The (11-20) surface plane of ordered In0.2Ga0.2Al0.6Sb (R3m) (t_film = 4.4 Å) was studied in PBEsol, where its ionization potential (IP) equals 5.0 eV. The (001) surface of alpha-cristobalite SiO2 (P41212) (12.3 Å film) was studied in SCAN+rVV10, where its ionization potential (IP) equals 8.4 eV. When SiO2 (amorphous) is measured, the ionisation energy is 9.4 eV.